Computed values

With WC, we obtain for ScCuCoGa (F-43m) a formation energy of -0.36 eV per atom.
With HSE06, we obtain for HgPbSn2Te4 (P2/m, no. 10) a formation energy of -0.25 eV per atom.